orthorhombic Na$_5$LiS$_6$ (#38), (010) biaxial strain, ε = +2.4% by PBEsol → a 5.321 Å, b 12.75 Å, c-axis lattice parameter 7.684 Å, theoretical density 2.001 g/cm³, average nearest-neighbor distance ⟨d$_{NN}$⟩ 2.497 Å, d$_{min}$(S–first shell) 2.128 Å
Be2Zn2STe3 (Cm), +1% biaxial strain in the (001) plane by PBEsol → a 13.24 Å, b 4.053 Å, c-axis lattice parameter 6.929 Å, theoretical density 5.112 g/cm³, average nearest-neighbor distance ⟨d$_{NN}$⟩ 2.339 Å, d$_{min}$(Be–first shell) 2.117 Å